Computed values

TaAl₃ (space group I4/mmm), on the lattice of HfAl3 | DFT-r2SCAN | DOS within ~0.2 eV of E_F 0.154 states/eV per atom | ⟨v_F⟩ 3.622 10⁵ m/s | polarization-averaged intraband plasma energy 1.938 eV | unscreened plasma energy in the basal plane 1.841 eV | ⟨ρλ⟩ (orientational average) 51.17 10⁻¹⁶ Ω m² | basal-plane resistivity scaling figure of merit (ρ_0λ) 58.90 10⁻¹⁶ Ω m²
Si₂CSn (space group Fmm2), +2% uniaxial strain along [001] | PET-OMat-S (machine-learned potential) | volume per atom 19.2 A^3/atom